Simulation summary

r²SCAN gives TeOF<sub>2</sub> [P2<sub>1</sub>] a net spin moment of 0.00 Bohr magnetons per atom. r²SCAN+D4 gives LaAsTe [Pnma] a net spin moment of 0.00 Bohr magnetons per atom. r²SCAN predicts that YPd3B2 [P6/mmm] (remark: the magnetic order is undecided) has a net spin moment of 0.00 Bohr magnetons per atom. r²SCAN+D4 predicts that beta-zirconium chloronitride has a net spin moment of 0.00 Bohr magnetons per atom. r²SCAN gives scandium aluminum carbide (ScAl<sub>3</sub>C<sub>3</sub>) [R3m] a net spin moment of 0.00 Bohr magnetons per atom. r²SCAN predicts that MnInAsSe [R3m] has a net spin moment of 0.00 Bohr magnetons per atom. rev-vdW-DF2 predicts that Sb<sub>2</sub>TeI [R-3m] has a net spin moment of 0.00 Bohr magnetons per atom. r²SCAN predicts that Na2Pt(BO3)2 [R-3] has a net spin moment of 0.00 Bohr magnetons per atom.